Computed values

Within optB88-vdW, InAl4GaN6 in Cm (remark: doubtful: it includes the strain energy of another functional's geometry) is found to have a formation energy per atom of -1.25 eV/atom.
Within HSE06, the Zr-Au-Ag compound Zr2Au3Ag in P4mm is found to have an electronic density of states near the Fermi level (within about 0.2 eV) of 0.322 states/eV per atom.
Within HSE06, MgHfN2 (magnesium hafnium nitride) in R-3m is found to have a frequency of the lowest Γ-point optical mode (negative values denote imaginary frequencies) of 160.9 cm^-1.
CsTlO2 (cesium thallium oxide) in R-3m (-1.5% (0001) biaxial strain) was studied in r²SCAN+D3(BJ)-ATM, where its frequency of the lowest Γ-point optical mode (negative values denote imaginary frequencies) equals 53.20 cm^-1, its mean electronic dielectric constant ε_∞ equals 5.016 and its long-wavelength index of refraction (isotropic average) equals 2.240.
Within PBEsol, GaNaFr2Cl5F in I4mm (strained +5.4% in shear between [110] and [001]) (remark: without LO-TO splitting) is found to have a highest Γ-point phonon frequency of 440 cm^-1.
CsYHgF6 in P312 was studied in r2SCAN, where its low-frequency dielectric constant equals 6.9.
Within r2SCAN, AgIn2BiI6 (silver indium bismuth iodide) in R3 is found to have an atomic volume of 41.9 Å³ per atom.
Within HISS+SOC, HfGaInZnN4 in Pm is found to have a calculated E_g (direct) of 2.332 eV.
Within HSE06, MgPbSn4Se6 in P2/m (+1.2% shear strain between [001] and [010]) is found to have a calculated E_g of 0.00 eV.
the Co-Al compound CoAl5 in P4/mmm was studied in r2SCAN, where its ρ(300 K) equals 7.1 μΩ cm.
PtNiAl2 in I-4m2 was studied in PBEsol, where its ρ(300 K) equals 10.6 μΩ cm.
Within LDA, SnSi9 (tin silicide) in Imm2 (remark: doubtful: the gap is so narrow that the bands may be crossed or inverted) is found to have a calculated E_g of 0.09 eV.